an O vacancy with Mg in place of Hf beside it near the interface of amorphous HfO2 on amorphous In2O3, 0.6 Å into the amorphous In2O3 from interface 1
functional: HISS
remark: one site in one model; a metastable level in HSE06; a nearby site is lower; a lower state of another sort isn't counted; the same calculation in HSE06 missed its lab check
trap energy E_T − E_V for the +1/0 transition, with respect to the a-In2O3 valence band: 1.37 eV